Simulation summary

Crystal  System  Method  Remark  Isotropic ¹⁷O hyperfine coupling [MHz]  Principal ¹⁷O hyperfine value (smallest in size) [MHz]  Principal ¹⁷O hyperfine value (middle in size) [MHz]  Principal ¹⁷O hyperfine value (largest in size) [MHz]
amorphous InGaZnO4  O atom (neighbours Ga at 1.84 Å (which has 4 O), Zn at 1.89 Å (3 O), Zn at 2.03 Å (4 O); 3.07 Å from the defect) at interstitial H (charge 0; as H on metal; nearest metals Zn at 1.7 Å, Zn at 1.7 Å, Ga at 3.1 Å, Ga at 3.2 Å and Zn at 3.4 Å)  HSE06 on r2SCAN geometries  a learned potential made the glass; the structure isn't a minimum in HSE06; this form is never the stable one in HSE06  -6.4  8.8  9.5  -37.6